DFT results

Within rev-vdW-DF2, an iodine substitutional on selenium (site 3 of 3) in trigonal ordered TiSe1.5Te0.5 [P3m1] (1 out of 12) is found to have a lattice constant a of 3.548 Å, a lattice constant c of 13.08 Å, a mean distance from the doped site to its 3 nearest neighbours of 2.819 Å and a change in volume per atom of 2.273 %.
Within r2SCAN meta-GGA, a nitrogen substitutional on carbon (next to 3 Nb and 1 Si) in trigonal C2NbSi [P3m1] (25% N-doped) is found to have a lattice constant a of 3.168 Å, a lattice constant c of 11.02 Å, a mean distance from the doped site to its 4 nearest neighbours of 2.038 Å and a change in volume per atom of -2.568 %.
Within DFT (PBEsol), an oxygen substitutional on nitrogen (next to 4 Hf and 2 Zr) in orthorhombic ordered Hf0.5Zr0.5N [Pmma] (1 out of 16) is found to have a lattice constant a of 5.419 Å, a lattice constant b of 3.143 Å, a lattice constant c of 5.442 Å, a mean distance from the doped site to its 6 nearest neighbours of 2.306 Å and a change in volume per atom of 0.049 %.
hexagonal Ni2Ge (dinickel germanide) [P6_3/mmc] was studied in DFT (PBEsol), where its lattice constant a equals 3.971 Å, its lattice constant c equals 5.012 Å, its density equals 9.220 g/cm³, its mean distance to the nearest neighbour equals 2.364 Å and its shortest distance between two atoms equals 2.293 Å. Experiment gives it a = 3.934, c = 5.056 Å (B8_1).